Calculated properties

## α-ThSi2-type LaSi2 (space group I41/amd), neutral Si vacancy
DFT (r2SCAN) results
E_f(V_X) for the most electronegative element X: 0.39 eV
change in total supercell magnetisation on introducing a vacancy: 0.00 Bohr magnetons

## Ba4Sc2Hf2O11 (space group P4/mmm), neutral O vacancy
DFT (r2SCAN) results
E_f(V_X) for the most electronegative element X: 5.88 eV
change in total supercell magnetisation on introducing a vacancy: 2 Bohr magnetons